DFT results

vdW-DF-cx run on Hf2CaBaO6 [Amm2, no. 38] finished: volume per atom = 14.1 Å3/atom
PET-OMat-S (machine-learned potential) run on CrTaC2 [P4/mmm, no. 123] finished: E_f = -0.18 eV/atom
PBEsol run on AlGa3As4 [Pm, no. 6] finished: lattice constant a = 6.940 Å, b lattice parameter = 4.015 Å, cell parameter along the c axis = 13.21 Å, calculated density = 4.836 g/cm3, average nearest-neighbor distance ⟨dNN⟩ = 2.459 Å, β (conventional cell) = 90.00 deg
PBE run on Na2Rb3Br5 [I4/mmm, no. 139], (001) in-plane biaxial strain of +1.5% finished: (001) out-of-plane strain = -0.521 %
TPSS run on PtMg2Li [Fm-3m, no. 225], (111) in-plane biaxial strain of -1% finished: computed bandgap = 0.00 eV
optB88-vdW run on Ta2CSi [Pmc21, no. 26] (remark: doubtful: it includes the strain energy of another functional's geometry) finished: E_f = -0.15 eV/atom
PBE run on indium monotelluride, 2D slab, under an in-plane biaxial strain of +2% (remark: without LO-TO splitting) finished: highest-frequency Γ mode without LO–TO splitting = 189 cm⁻¹
r²SCAN+rVV10 run on Hf3Se2Te4 [P3m1, no. 156], at the lattice parameters of Ti3Se2Te4 finished: computed bandgap = 0.00 eV
revPBE run on CaFe2S4 [I41/amd] (remark: doubtful: the average over energy may be far from the value at the Fermi level itself, and can even change the other way) finished: mean density of states in a window of roughly ±0.4 eV centred on EF = 0.692 states/eV per atom
PBEsol run on WTaN2 [P-6, no. 174] finished: mean density of states in a window of roughly ±0.4 eV centred on EF = 0.471 states/eV per atom
HSE06@PBE run on Bi6Te5Se [P3m1], -1% uniaxial strain along [1-100] (remark: doubtful: the k-points may have missed a band edge, or a crossing of bands) finished: computed bandgap = 0.21 eV
PBE run on PbSi5 [P2/m, no. 10] finished: volume per atom = 23.1 Å3/atom